HISS gives F on O's site in amorphous InGaZnO4 (at an O site originally bonded to Ga at 1.89 Å, Ga at 1.89 Å, In at 2.20 Å) (remark: a learned potential made the glass; not checked against measurements; one site in one model) an E_CBM - E(1+/1−) of -0.37 eV.

r2SCAN+rVV10//rev-vdW-DF2 gives the reaction SiH3N(CH3)2* → N(CH3)2* + SiH3* on Si-terminated IrSi(011) (axes b < a < c) precovered with 3.8 PF3 per nm² (surface cell area 1.57 nm²) (remark: the same calculation in rev-vdW-DF2 missed its lab check on clean surfaces' barriers; only an estimate, as no saddle converged) an activation energy from the adsorbed reactant of 1.66 eV and a transition-state energy relative to the gas-phase reactant of 0.74 eV.

r2SCAN+rVV10 predicts that a surface Rh atom (bonded to 9 Rh, and to Hf of the adsorbate; level with the adsorbate-free surface's top heavy atom) beside the adsorbed product of the step Hf(NMe2)4 → Hf(NMe2)3* + NMe2* on uncovered (111) face of rhodium (adsorption density 1.01 nm⁻²) (remark: the product may have lower forms) has a shortest Rh-Rh bond distance of 2.64 angstrom, a maximum bond distance r_max(Rh–Rh) of 2.79 angstrom and a bond length between surface Rh and adsorbate Hf of 2.54 angstrom.

r2SCAN+rVV10 gives Ti(C5Me5)(OMe)3 adsorbed on α-cristobalite SiO2(101) with 4.9 single silanols per nm² (adsorbed without dissociation, 0.61/nm²) (remark: this method missed its lab check) an adsorption energy (negative if bound) of -1.30 eV.

r2SCAN+rVV10 predicts that wurtzite GaN with Sc on 50% of the cation sites ((0001) film at +1% biaxial strain, one quasi-random Ga24Sc24N48 cell) has an average Born effective charge of Ga perpendicular to the c axis of 2.78 e, an average Born effective charge of Ga along the c axis of 2.88 e, an average Born effective charge of Sc perpendicular to the c axis of 3.06 e, an average Born effective charge of Sc along the c axis of 3.39 e, an average Born effective charge of N perpendicular to the c axis of -2.92 e and an average Born effective charge of N along the c axis of -3.14 e.

RPBE//rev-vdW-DF2 gives *CH3N(CH2)CH3 → *CH3N(CH)CH3 + *H over Co(0001) an activation energy from the adsorbed reactant of 0.65 eV.

ωB97M-V/SMD//B3LYP-D4 gives the first transition state in the aqueous cleavage of the Si-N bond of Si(OH)3-N(CH3)2 (a cluster model of SiCN) by water (3 further explicit waters, in pure water, associative path; at this point: Si-O forms and 2 H transfers) a Si-N WBO (bond to leaving group) of 0.48, a q_IAO(central Si) of 1.85 e, a leaving N atom charge (IAO) of -0.48 e and a Si-O Wiberg bond order (forming bond) of 0.23.

r2SCAN+rVV10 gives m-Hf0.5Zr0.5O2 (space group P21/c) with substitutional Y at 3.12% and Gd at 3.12% of cation sites plus charge-compensating vacancies at 1.56% of O sites (zero stress, one Hf15Zr15YGdO63 special quasirandom structure (SQS)) an average Bader charge of Y of 2.25 e, an average Bader charge of Hf of 2.72 e, an average Bader charge of Zr of 2.68 e, an average Bader charge of Gd of 2.20 e and an average Bader charge of O of -1.35 e.

HSE06 on r2SCAN geometries predicts that an O atom (bonded to 2 In and 1 Ga; 3.65 Å from the defect) at interstitial H (charge -1; as H on metal; nearest metals In at 1.8 Å, In at 2.0 Å, Ga at 2.8 Å, In at 3.0 Å and In at 3.6 Å) in amorphous In-Ga oxide (In:Ga = 1:2) (remark: such values missed their lab check; a learned potential made the glass; usually not the lowest form at this charge; includes a lasting rearrangement of the glass) has a C_Q (e²qQ/h) of ¹⁷O of 4.82 MHz.

r2SCAN with HSE06 band edges gives the W_i defect in B-Ta2O5 (remark: a lower state may be missing; a further charge may be stable) a maximum stable charge state of 6 e and a lowest stable defect charge state of 0.00 e.

HSE06 on r2SCAN geometries gives an O atom (bonded to 1 In and 2 Ga at 1.86 to 2.18 Å) in a-InGaZnO (In:Ga:Zn = 2:2:1) (pristine structure from quench run 6) (remark: such values missed their lab check; a learned potential made the glass; the sign means little, as η is near 1) a C_Q (e²qQ/h) of ¹⁷O of 3.83 MHz.

RPBE predicts that SrTiO3 (Pm-3m) (cubic perovskite structure, in tension along [111], other stresses relaxed) (remark: the same calculation in r2SCAN missed its lab check; in r2SCAN the structure is unstable, or nearly so, even before it's strained; another distortion may set in much earlier; earlier instabilities weren't tested) has an ideal tensile strength (first maximum of the true stress) of 50.5 GPa.

scalar-relativistic r2SCAN predicts that a neutral Li atom interacting with a neutral Cd atom in vacuum (lowest of the calculated electronic states) has an energy of the next electron configuration found above the lowest at 1.6 Å separation of 0.28 eV, an energy of the next electron configuration found above the lowest at 1.8 Å separation of 0.06 eV, an energy of the next electron configuration found above the lowest at 2 Å separation of 0.17 eV, an energy of the next electron configuration found above the lowest at 2.2 Å separation of 0.39 eV, an energy of the next electron configuration found above the lowest at 2.4 Å separation of 0.59 eV and an energy of the next electron configuration found above the lowest at 2.6 Å separation of 0.77 eV.

HSE06 at r2SCAN's lattice gives the (Si_As–Si_Ga) defect complex in GaAs (charge 0, C3v symmetry, local vibrational mode: the highest of 4, shared by the defect's Si and Si) a vibrational wavenumber in the harmonic approximation using a cell with 64 sites and a single k point of 467 1/cm.

vdW-DF2 predicts that MoO2Cl2 on the bare platinum (111) surface (adsorbed without dissociation, 0.94/nm²) (remark: the same calculation in r2SCAN+rVV10 missed its lab check; partly dissociated, with a bond stretched by over 18%) has an adsorption energy (negative if bound) of -0.68 eV.

transition-state theory on rev-vdW-DF2//r2SCAN+rVV10 gives the reaction N-GaMe2* + NH2 → N-GaMe(CH2)* + NH3 (hydrogen abstraction by a radical; following N-H* + GaMe3 → N-GaMe2* + CH4; the grafted Ga is bonded to one N and one NH2 of the surface) on GaN(10-10), with one NH2 on each top Ga and one H on each top N (0.99 nm² cell) (remark: not checked against measurements) a log10 of the pseudo-first-order rate constant (s⁻¹) for reaction of a free site with the gas at 1 Torr and 200 °C of 4.7, a log10 of the pseudo-first-order rate constant (s⁻¹) for reaction of a free site with the gas at 1 Torr and 300 °C of 4.4 and a log10 of the pseudo-first-order rate constant (s⁻¹) for reaction of a free site with the gas at 1 Torr and 400 °C of 4.2.

r2SCAN+rVV10 predicts that the reaction MoCl5 → MoCl4* + Cl* at a full inhibitor layer of 1-hexene (bound by BuCHCH2 → C6H11* + ½ H2; 3.4 per nm²), less one molecule per cell, on bare W(110) (1.48 nm² cell) (remark: an unconfirmed saddle; the inhibitors move aside, over an unknown barrier) has a partial charge of the reacting Mo atom at the transition state from Bader analysis of 1.13 e and a partial charge of the reacting Cl atom at the transition state from Bader analysis of -0.63 e.

ωB97M-V//PBE0-D3(BJ) predicts that the gas-phase reaction BH2F → BH2 + F (remark: not checked against measurements) has a bond dissociation energy at 298 K (as an enthalpy) of 711.2 kJ mol⁻¹, a reaction free energy at 298 K and 1 bar of 672 kJ mol⁻¹, a reaction free energy at 500 K and 1 bar of 645 kJ mol⁻¹ and a reaction free energy at 700 K and 1 bar of 617 kJ mol⁻¹.

PBE0-D3(BJ) on r2SCAN+rVV10 geometries predicts that one Kr atom in amorphous SiBCN with 8% H (modelled as Si28B24N54C8H10) (at one cell's bottleneck, in a ring of 8 Si, 3 B and 11 N atoms, centred 1.94 Å from the nearest atom of the undisturbed glass, closest contact Kr to H 2.37 Å) (remark: not checked against measurements; the glass is a bond-switching model) has a gas permeation barrier, taken as the maximum insertion energy along the easiest path through the glass with respect to the free gas of 2.03 eV.

rev-vdW-DF2//r2SCAN+rVV10 gives the reaction AcOH → OAc* + H* (by O-H scission; AcOH = acetic acid) on amorphous TiO2 with 4.1 OH per nm² (1.46 nm² cell) (remark: r2SCAN+rVV10 missed its lab check on barriers; one patch of a glass that a learned potential made) an activation barrier relative to the adsorbed state of 0.22 eV and a saddle-point energy relative to the isolated reactants of -0.95 eV.

RPBE//PBE0-D3(BJ) predicts that the gas-phase reaction Al(C2H5)2Cp → AlH(C2H5)Cp + C2H4 (remark: the same calculation in ωB97M-V missed its lab check) has an enthalpy of reaction at 298 K of 87.5 kJ mol⁻¹.

scalar-relativistic r2SCAN predicts that a neutral Ca atom interacting with a neutral Hf atom in vacuum (lowest electronic state found, relative to the separated-atom limit) (remark: not checked against measurements; lacks spin-orbit coupling, which matters here) has an E_int at R = 1.6 Å of 11.71 eV, an E_int at R = 1.8 Å of 5.126 eV, an E_int at R = 2 Å of 2.098 eV, an E_int at R = 2.2 Å of 0.732 eV, an E_int at R = 2.4 Å of 0.043 eV and an E_int at R = 2.6 Å of -0.399 eV.

B3LYP-D4/C-PCM predicts that the neutral aqueous hydrolysis of SiH(SiH3)2-H (a molecular model of silicon) at the Si–H bond (no further explicit waters, etchant at 1 mol/L, direct path with no adduct) (remark: this method missed its lab check) has a Gibbs free energy increase at 25 °C between the two points that define the ωB97M-V barrier of 193.4 kJ mol⁻¹.

HSE06 ΔSCF on r2SCAN geometries gives Sb on In's site in zinc-blende InP (F-43m) (charge +2, atom: In with 4 P at 2.54 to 2.63 Å, 4.2 Å from the defect) (remark: such values missed their lab check, which had only other elements; one k-point can split like atoms by about 0.3 eV) an In 3d core-level binding energy shift from the defect-free crystal of 0.57 eV.